DFT results

crystal  symmetry  system  functional  ε(+/0) − E_v [eV]  E_c − ε(+/0) [eV]
YMoB4  Pbam  point defect Si_B, Wyck. 4h, x/a = 0.21, y/b = 0.81, z/c = 0.5  r2SCAN with HSE06 band edges  0.52  0.01